Calculated properties

formula  symmetry  system  functional  result
TiHfO₄  P2₁2₁2  (0 1 0)-oriented surface, 5.1 Å film  r2SCAN  ionization potential 7.01 eV
CSi3  P3m1  As substituting for Si (site 6 of 6), 1 in 24  PBE  substitution energy 0.49 eV
rhombohedral graphite (C)  R-3m  sheet, 2 layers  rev-vdW-DF2  mean distance to the nearest neighbour 1.423 Å; height between the outermost atoms 3.341 Å; mean spacing of the layers 3.340 Å
SnSi₃CGe₃  R3m  neutral Cu interstitial, 32-atom cell  SCAN  calculated gap between filled and empty levels 0.000 eV